{"formula": "Sb2AsSe2", "sg": "C2/m", "case": "sheet, 2-layer stack", "xc": "r2SCAN+D3(BJ)", "conduction band minimum below the vacuum level [eV]": 3.83}
{"formula": "SrYAuSe3", "sg": "P21/m", "case": "(010) surface, 8.2 Å film", "xc": "GAM", "conduction band minimum below the vacuum level [eV]": 3.53}
{"formula": "dipotassium ditelluride", "sg": "P6_3/mmc", "case": "(11-20) surface plane, 5.6 Å slab", "xc": "r²SCAN", "conduction band minimum below the vacuum level [eV]": 2.09}
{"formula": "Zn2MgN2", "sg": "P-3m1", "case": "(11-20) surface plane, 6.6 Å slab", "xc": "HISS", "conduction band minimum below the vacuum level [eV]": 2.99}
{"formula": "SnPtS", "sg": "Pca2_1", "case": "(100) surface plane, 15.3 Å slab", "xc": "HSE06", "conduction band minimum below the vacuum level [eV]": 4.49}
{"formula": "BiLaO4", "sg": "C2/c", "case": "(001) surface plane, 10.3 Å slab", "xc": "HSE06", "conduction band minimum below the vacuum level [eV]": 4.40}
{"formula": "InSbSSe2", "case": "neutral antisite Se on the In sublattice in a sheet, calculated in a cell of 35 atoms", "xc": "r2SCAN+D3(BJ)", "remark": "doubtful", "conduction band minimum below the vacuum level [eV]": 4.65}
{"formula": "CdPb2S3", "sg": "Immm", "case": "(100) surface plane, 4.0 Å slab", "xc": "r²SCAN", "conduction band minimum below the vacuum level [eV]": 2.84}
{"formula": "InGaAs2", "sg": "I-42d", "case": "(110) surface, 12.5 Å film", "xc": "PBEsol+D3(BJ)", "conduction band minimum below the vacuum level [eV]": 4.18}
{"formula": "magnesium pyrovanadate", "sg": "C2/m", "case": "(110) surface plane, 10.1 Å slab", "xc": "HISS", "conduction band minimum below the vacuum level [eV]": 3.98}
{"formula": "SnTiSe4", "sg": "P2/c", "case": "sheet, thickness 1 layer", "xc": "rVV10", "conduction band minimum below the vacuum level [eV]": 5.55}
{"formula": "Al4GaSb5", "sg": "I-4m2", "case": "(100) surface plane, 8.7 Å slab", "xc": "r²SCAN", "conduction band minimum below the vacuum level [eV]": 4.04}